Simulation summary

When CsLi2Cl3 in P-4m2 is calculated with r²SCAN, the volume is 25.3 Å³/atom.